Computed values

[MACE-MPA-0 (machine-learned potential)] orthorhombic Hf1 Mo1 N3 Zr1 [Imm2]: ΔHf = -1.11 eV/atom
[DFT-PBE] MoMn2Ni [R-3m]: total magnetic moment per atom = 0.57 Bohr magnetons per atom